PBE predicts that Al₃Au₂Sr in P6/mmm has a magnetic moment per atom of 0.00 μ_B/atom.